With DFT-r2SCAN, we obtain for NiAs-type nickel(II) selenide a ratio of bulk modulus to shear modulus of 2.28, a speed of sound (longitudinal) of 4.64 km s⁻¹, a S-wave velocity V_S of 2.44 km s⁻¹, an average acoustic velocity of 2.73 km s⁻¹, a Debye temperature of 322 K and a minimum phonon thermal conductivity of 0.83 W/m-K. Calculations on Y4CSe3 (Cmmm) with DFT-r2SCAN yield a CIE L* of 56, a CIE a* of -4, a CIELAB b* (+ yellow, − blue) of 2 and a CIELAB chroma of 4. Calculations on Ni3TiTe4 (P-43m) with DFT-r2SCAN yield an abs. cross section per particle volume (small sphere in water, 400–700 nm) of 18 μm²/μm³ and an abs. cross section per particle volume (small sphere in water, 700–1350 nm) of 12 μm²/μm³. With DFT-r2SCAN, we obtain for CaLa6Mg5 (Cmmm) a 5d-projected electron count per La site in the occupied bands of 2.7, a DOS-weighted average of E − E_F over occupied La 5d states of -0.99 eV, a 4f-projected electron count per La site in the occupied bands of 0.1 and a DOS-weighted average of E − E_F over occupied La 4f states of -0.57 eV. With DFT-r2SCAN, we obtain for Eu2Cu6P5 (I4/mmm) a shortest P–P distance of 2.30 Å, a minimum Cu–P interatomic distance of 2.38 Å and a minimum Eu–P interatomic distance of 3.04 Å. With r²SCAN+rVV10, we obtain for Ba2AgSb3 (Fmmm) an optical reflectivity R at 450 nm of 44 %, an optical reflectivity R at 550 nm of 43 %, an optical reflectivity R at 633 nm of 43 % and an optical reflectivity R at 650 nm of 43 %. Calculations on Cd(NH3)2S (C2/c) with r²SCAN+rVV10 yield an average volume per atom of 10.1 Å³ per atom. Calculations on Cs2BeSnTe4 (Fddd) with r²SCAN+rVV10 yield an occupied Te 5s band center relative to the valence band maximum of -10.18 eV, a 5p-projected electron count per Te site in the occupied bands of 4.6 and an occupied Te 5p band center relative to the valence band maximum of -1.54 eV. Calculations on NdSmBr5 (P21/m) with DFT-HSE06 (remark: 4f levels left out) yield a theoretical energy band gap of 0.91 eV. Calculations on Ba2SrAg3O6 (P4/mmm) with DFT-r2SCAN yield an unscreened Drude plasma energy of 2.62 eV, a minimum unscreened plasma energy over polarizations of 0.57 eV, a first (lowest) plasmon energy of 20.14 eV, an α_s (opaque sample) of 72 %, a luminous transmittance T_lum for a 10 nm thin film of 85 % and a bandwidth of hyperbolic dispersion of 0.20 eV. Calculations on Sr3GaO (Pm-3m) with r²SCAN+rVV10 yield a minimum Sr–O interatomic distance of 2.55 Å and a minimum Sr–Ga interatomic distance of 3.61 Å. Calculations on ZrCuAgZn (F-43m) with DFT-r2SCAN yield an unscreened Drude plasma energy of 4.39 eV, a first (lowest) plasmon energy of 13.69 eV, a plasmonic quality factor −ε_1/ε_2 at 633 nm of 0.03, an α_s (opaque sample) of 47 %, a luminous transmittance T_lum for a 10 nm thin film of 35 % and an average interband ε₂ between 800 and 2500 nm of 27.